Simulation summary

[RPBE//rev-vdW-DF2] dissociation of adsorbed NH3 into adsorbed NH2 and H on PF3-precovered Ir(111) (2.9 PF3 per nm²), supercell area of 1.03 nm² (remark: any barrier to entering the layer is left out): TS energy vs. gas-phase reactant = 0.69 eV
[RPBE//rev-vdW-DF2] cleavage of Si2Cl6* into SiCl2SiCl3* + Cl* on a Mo3Si(110) slab terminated by Si and pre-covered by 3.0 CO per nm², supercell area of 1.35 nm² (remark: any barrier to entering the layer is left out; DFT didn't follow the whole path): TS energy vs. gas-phase reactant = 1.20 eV
[rev-vdW-DF2] MoOCl3(ads) → MoCl3(ads) + O(ads) on Mo(110) at a H precoverage of 10.7 nm⁻², supercell area of 1.12 nm² (remark: this method missed its lab check on clean surfaces' barriers): TS energy vs. gas-phase reactant = -3.97 eV, transition-state destabilization relative to the clean surface, both energies referenced to the gas (positive = less stable) = 0.83 eV
[optB88-vdW//rev-vdW-DF2] reaction Ti(CH3)2Cp2* → Ti(CH3)Cp2* + CH3* on Si-terminated C54-TiSi2(111) precovered with 13.2 H per nm², supercell area of 1.82 nm² (remark: the same calculation in rev-vdW-DF2 missed its lab check on clean surfaces' barriers; the layer has a lower arrangement that the search missed; the surface itself rearranges; counts from the reactant's rearranged layer; the top may be too high, as its layer is in a higher form than the reactant's; the search may have missed a lower arrangement of the layer; may include a further rebuilding of the surface; any barrier to entering the layer is left out; only an estimate, as no saddle converged): TS energy vs. gas-phase reactant = 0.13 eV
[r2SCAN+rVV10//rev-vdW-DF2] the reaction AlH(CH3)2* → AlH(CH3)* + CH3* on Al-terminated Al3Ta(110) precovered with 7.2 Br per nm², 1.4 nm² cell (remark: the same calculation in rev-vdW-DF2 missed its lab check on clean surfaces' barriers; the layer has a lower arrangement that the search missed; the surface itself rearranges; counts from the reactant's rearranged layer; the top may be too high, as its layer is in a higher form than the reactant's; may include a further rebuilding of the surface; any barrier to entering the layer is left out): TS energy vs. gas-phase reactant = -0.81 eV
[r2SCAN+rVV10//rev-vdW-DF2] surface step AlH3(N(CH3)3)* → H* + AlH2(N(CH3)3)* on O-precovered Ru(0001) (9.8 O per nm²), supercell area of 1.02 nm² (remark: the same calculation in rev-vdW-DF2 missed its lab check on clean surfaces' barriers; the layer rearranges into a higher form than its reference, and a lower one may exist; any barrier to entering the layer is left out): TS energy vs. gas-phase reactant = -3.52 eV
[rev-vdW-DF2] the reaction SiH3CH3* → SiH2CH3* + H* on Si-terminated tetragonal MoSi2(112) precovered with 16.9 Si per nm², 1.24 nm² cell (remark: this method missed its lab check on clean surfaces' barriers; the layer has a lower arrangement that the search missed; the surface itself rearranges; counts from the reactant's rearranged layer): TS energy vs. gas-phase reactant = -0.03 eV, transition-state destabilization relative to the clean surface, both energies referenced to the gas (positive = less stable) = -0.08 eV
[RPBE//rev-vdW-DF2] CH3CH2I(ads) → C2H5(ads) + I(ads) on Rh(111) at a Cl precoverage of 6.0 nm⁻², supercell area of 1.01 nm² (remark: any barrier to entering the layer is left out): TS energy vs. gas-phase reactant = 1.17 eV
[r2SCAN+rVV10//rev-vdW-DF2] Cl loss from Nb(CH3)3Cl2* to give Nb(CH3)3Cl* and Cl* on the Si-terminated (10-12) facet of NbSi2 already carrying 9.8 H adatoms per nm², supercell area of 1.53 nm² (remark: the same calculation in rev-vdW-DF2 missed its lab check on clean surfaces' barriers; the saddle has no imaginary mode on a rigid slab; the surface itself rearranges; the layer rearranges into a higher form than its reference, and a lower one may exist): TS energy vs. gas-phase reactant = -0.29 eV, transition-state destabilization relative to the clean surface, both energies referenced to the gas (positive = less stable) = 1.12 eV
[r2SCAN+rVV10//rev-vdW-DF2] the reaction AlH3(N(CH3)3)* → AlH2(N(CH3)3)* + H* on Al-terminated RuAl(100) precovered with 5.6 Cl per nm², 1.07 nm² cell (remark: the same calculation in rev-vdW-DF2 missed its lab check on clean surfaces' barriers; the search may have missed a lower arrangement of the layer; any barrier to entering the layer is left out): TS energy vs. gas-phase reactant = -3.08 eV
[rev-vdW-DF2] reaction AlH3(N(CH3)3)* → AlH2(N(CH3)3)* + H* on Al/Sc-terminated Al3Sc(111) precovered with 3.4 N(CH3)2 per nm², supercell area of 1.16 nm² (remark: this method missed its lab check on clean surfaces' barriers; the layer rearranges into a higher form than its reference, and a lower one may exist): TS energy vs. gas-phase reactant = -0.43 eV
[r2SCAN+rVV10//rev-vdW-DF2] Al(C2H5)3* → Al(C2H5)2* + C2H5* on the (110) face of IrAl, Al/Ir-terminated, with 3.9 C2H5 nm⁻² preadsorbed, supercell area of 1.02 nm² (remark: the same calculation in rev-vdW-DF2 missed its lab check on clean surfaces' barriers): TS energy vs. gas-phase reactant = -1.19 eV